In3N2As (Cm), neutral indium-site vacancy (site 6 of 6), 36-atom host supercell, chemical potentials taken from the elemental phases by DFT-HSE06 (remark: doubtful: it includes the strain energy of another functional's geometry) => E_f 2.1 eV
Ta3Mo5 (P4/mmm), neutral tantalum-site vacancy (site 2 of 2), 32-atom supercell, Ta-rich conditions by MACE-MPA-0 (machine-learned potential) => E_f 4.3 eV
actinium oxychloride (P4/nmm), neutral actinium-site vacancy, 24-atom host supercell, chemical potentials taken from the elemental phases by DFT-r2SCAN => E_f 14.2 eV
Al6N4PSb (Cm), neutral aluminum-site vacancy (site 2 of 6), 24-atom host supercell, chemical potentials taken from the elemental phases by DFT-PBEsol => E_f 1.4 eV